Simulation summary

According to PET-OMAD-S (machine-learned potential), ordered Sn$_{0.5}$Si$_{0.5}$C$_3$ (space group Amm2, orthorhombic) (remark: without LO-TO splitting) has a highest optical phonon frequency at Γ of 1542 cm-1.
According to r²SCAN, Fe3 O8 Pb2 Y1 (space group P4/mmm, tetragonal) (at the lattice parameters of Ba$_2$YFe$_3$O$_8$) has a density of states N(E) averaged over approximately E$_F$ ± 0.4 eV of 0.183 states/eV per atom, a spin polarization P close to the Fermi level of -56.46 % and a maximum local spin moment of 4.083 μ_B.
According to r²SCAN+D3(BJ)-ATM, MgPd6Ga (space group P4/mmm) has a density of states N(E) averaged over approximately E$_F$ ± 0.2 eV of 0.929 states/eV per atom.
At the PBEsol+DMFT level, FeCuC5N6O (space group I4mm) (+1.6% biaxial strain in the (110) plane) shows a largest long-lived d-shell local moment in the paramagnetic state of 0.756 μ_B and a max. instantaneous d moment of 1.524 μ_B.
According to mBEEF, Au2 Cr1 Pd9 (space group P4/mmm, tetragonal) has a density of states N(E) averaged over approximately E$_F$ ± 0.4 eV of 1.143 states/eV per atom, a spin polarization P close to the Fermi level of 16.40 % and a maximum local spin moment of 3.368 μ_B.
At the PET-OMat-S (machine-learned potential) level, Ag2 Mg1 Y1 (space group P4/mmm, tetragonal) shows a single-crystal elastic constant C44 of 30.67 GPa, a Poisson's ratio (Voigt–Reuss–Hill average) of 0.345, a polycrystalline longitudinal sound velocity of 3.628 km/s, a v$_t$ (polycrystal) of 1.764 km/s and a Debye temperature derived from elastic moduli of 212.1 K.
According to r²SCAN, Mn3 Pt7 (space group C2/m, monoclinic) ([010] axis strained uniaxially by -2%) has a volume of 15 Å^3/atom.
According to r²SCAN, La1 Ni7 O12 (space group Im$\bar{3}$, cubic) has a net magnetic moment μ of 0.3 μ_B/atom.